Simulation summary

Formula & Space group & System & Functional & Remark & Work function [eV] & observed \\
\hline
tetragonal Al$_{3}$Ir$_{2}$Mn & P4/mmm & (101) slab, film 11.2 angstroms in thickness & mBEEF & - & 4.52 & - \\
ZrTaO4 & P21/c & (001) surface, 7.9 Å film & DFT (r2SCAN) & - & 3.33 & - \\
MoRh4Pt4 & I4/mmm & (100) surface, 12.2 Å film & r2SCAN+SOC & - & 5.07 & - \\
FePd5 & Cmmm & (010) surface, 11.4 Å film & hybrid DFT (HSE06) & - & 4.82 & - \\
hexagonal Ni$_{3}$W & P6$_{3}$/mmc & (0001) slab, film 8.4 angstroms in thickness & hybrid DFT (HSE06) & - & 5.23 & - \\
orthorhombic BPtV & Cmcm & (001) slab, film 10.2 angstroms in thickness & DFT (PBEsol) & - & 4.63 & - \\
cubic AuInZr & F$\bar{4}$3m & (110) slab, film 11.3 angstroms in thickness & r2SCAN+SOC & - & 4.15 & - \\
tetragonal AlAuNb & I4mm & (110) slab, film 8.4 angstroms in thickness & WC & - & 4.32 & - \\
cubic CuInRhZr & F$\bar{4}$3m & (110) slab, film 9.1 angstroms in thickness & DFT (r2SCAN) & - & 4.00 & - \\
ZrNiGa & P-62m & (10-10) surface, 17.7 Å film & vdW-DF2 & - & 4.13 & - \\
CuSnSb & F-43m & (110) surface, 11.4 Å film & DFT (r2SCAN) & - & 4.40 & - \\
YCuBC & P4/nmm & (100) surface, 5.3 Å film & DFT (r2SCAN) & - & 3.68 & - \\
cubic AgAlCaY & F$\bar{4}$3m & (110) slab, film 10.2 angstroms in thickness & DFT (PBEsol) & - & 3.28 & - \\
Pd8Cu2In & C2/m & (100) surface, 6.6 Å film & hybrid DFT (HSE06) & - & 4.75 & - \\
TiMo2RuN4 & P-3m1 & (11-20) surface, 7.1 Å film & r2SCAN+D3(BJ)-ATM & - & 4.12 & - \\
Mo3Al2C & P4132 & (001) surface, 3.4 Å film & DFT (r2SCAN) & - & 4.17 & - \\
tetragonal CrPt$_{5}$ & P4/mmm & (110) slab, film 7.7 angstroms in thickness & hybrid DFT (HSE06) & doubtful & 5.31 & - \\
orthorhombic Nb & Cccm & (001) slab, film 14.4 angstroms in thickness & HSE12s+SOC & - & 4.67 & Nb (bcc, Im-3m): work function = 4.02 eV (single crystal, (001) face) \\
RuI3 & P-31m & sheet, 2 layers & rVV10 & doubtful & 5.44 & - \\
trigonal GaGeInTe$_{3}$ & P3m1 & (11$\bar{2}$0) slab, film 8.4 angstroms in thickness & DFT (r2SCAN) & - & 4.56 & - \\
AgInSn & R3m & (11-20) surface, 8.4 Å film & DFT (PBEsol) & - & 4.11 & - \\
monoclinic NbRh & P2$_{1}$/m & (010) slab, film 6.8 angstroms in thickness & DFT (r2SCAN) & - & 4.55 & - \\
orthorhombic OsSi$_{2}$ & Cmce & (110) slab, film 9.5 angstroms in thickness & DFT (r2SCAN) & doubtful & 4.89 & - \\
rhombohedral ClHYZr & R3m & (11$\bar{2}$0) slab, film 3.5 angstroms in thickness & optB88-vdW & - & 3.24 & - \\